DFT results

## Sr2SnO4 (P42/ncm), Bi substituting for Sn, 1 in 4
TM results
remark: doubtful: it includes the strain energy of another functional's geometry
energy of substitution: 3.2 eV